DFT results

a-SiO$_{2}$ (4.1 Si-CH$_{3}$/nm²), etch step (*O)3Si(CH3) + HF(g) + HF(g) → (*O)2SiF(CH3) + *OH + HF(g) (HF breaking the Si-O back bond, with a second HF as the proton's relay), initial d(Si-O) = 1.61, 1.64, 1.66 Å and d(Si-C) = 1.84 Å at the reacting Si, 1.66 Å bond broken, cell area 1.45 nm² by r2SCAN+rVV10 (remark: one patch of a glass that a learned potential made; one site of one small amorphous model) → theoretical thin-slab energy gap before the reaction step, taking surface states into account 6.14 eV, theoretical electronic band gap of the thin slab in the transition structure, with surface states included 6.08 eV
(100) silicon with a 2×1 dimer reconstruction and every dimer atom singly H-terminated, etch step (*Si)2(*SiH)SiF + HF(g) → (*Si)2SiF2 + *SiH2 (HF breaking the Si-Si dimer bond; doped with As; As in place of a subsurface Si, two bonds from the site), lateral cell size: 1.18 nm² by HSE06-D3(BJ)//r2SCAN+rVV10 (remark: a state is metallic, and so sensitive to the k-mesh; its electronic state is in doubt; its k-points omit Γ, so the gap may be too wide) → theoretical thin-slab energy gap before the reaction step, taking surface states into account 0.00 eV, theoretical electronic band gap of the thin slab in the transition structure, with surface states included 0.00 eV